Simulation summary

At the GGA-PBE level, the (11-20) surface of Al2PAs [R3m] (6.0 Å film) shows an ionization energy of 5.44 eV. According to vdW-DF-C09, c-BP (110) (20.9 Å film) has an ionization energy of 5.45 eV. According to HSE, trigonal Cd1 Hg2 Se3 (11-20) [P3m1] (4.3 Å film) has an ionization energy of 5.93 eV. At the rSCAN level, chalcopyrite ZnSiAs2 (110) (7.9 Å film) shows an ionization energy of 5.36 eV. According to LAK, the (001) surface of galena (PbS) [Fm-3m] (14.7 Å film) has an ionization energy of 4.43 eV. Experimentally, PbS (Fm-3m) has an ionisation energy of 5 eV (photoemission threshold). According to GGA-PBE, wurtzite CuCl (10-10) [P63mc] (6.6 Å film) has an ionization energy of 5.19 eV. At the PBE+D3(BJ) level, a sheet of SnSSe [P3m1] (3 layers) (remark: doubtful) shows an ionization energy of 6.27 eV. According to GGA-PBEsol, beta-PtI2 (001) [P21/c] (6.8 Å film) has an ionization energy of 5.52 eV.